DFT results

The (10-2) surface of TlHg2Cl5 (space group P21/m) was studied in r2SCAN+rVV10, where its surface energy equals 0.2 J/m2. A (0001)-oriented surface of barium palladium antimonide BaPd3Sb5 (space group No. 191) was studied in r²SCAN (remark: perhaps lowered by a distortion), where its surface energy equals 0.3 J/m2. The (411) surface of pyrochlore Bi2Sn2O7 (space group Fd-3m) was studied in r²SCAN, where its surface energy equals 1.4 J/m2. Within r²SCAN, a (20-1)-oriented surface of yttrium copper oxide Y3Cu3O8 (space group No. 4) is found to have a surface energy of 0.9 J/m2. A (22-1)-oriented surface of lutetium gallium oxide LuGaO3 (space group No. 14) was studied in r²SCAN (remark: perhaps lowered by a distortion), where its surface energy equals 1.2 J/m2. A (10-10)-oriented surface of barium scandium iridium oxide Ba3Sc2IrO9 (space group No. 164) was studied in r²SCAN, where its surface energy equals 1.3 J/m2. The (111) surface of Ni2B (space group I4/mcm) (no spin) was studied in r²SCAN, where its surface energy equals 2.6 J/m2. a beta-BiI(101) slab was studied in r2SCAN+rVV10, where its surface energy equals 0.2 J/m2.